PtP2 (Pa-3): theory against experiment

Lattice thermal conductivity at 300 K: calculated: Boltzmann equation in PET-MAD, on a structure that the potential relaxed and DFT didn't, by the Boltzmann equation in a learned potential 47.45 W/(m K) | experiment: 0.26 W/(cm K), or 26 W/(m K) (thermal conductivity, polycrystal, 300 K, hot-pressed sample)